First-principles data

crystal, symmetry, system, functional, average nearest-neighbor distance ⟨dNN⟩ [Å], distance between the top and bottom atomic planes of the slab [Å], minimum nearest-neighbour distance [Å]
ditantalum pentoxide, Pmmn, "(010) surface, 13.0 Å film", PBEsol, 1.930, 11.01, 1.880
InSc₂YN₄, I4/mmm, "(100) surface, 4.6 Å film", PBEsol, 2.180, 2.772, 2.077
RuVO4, Cmmm, "(100) surface, 13.0 Å film", PBEsol, 1.883, 12.27, 1.774
Pd₂CoTi₃Ge₃, Amm2, "(010) surface, 22.9 Å film", PBE, 2.504, 21.36, 2.356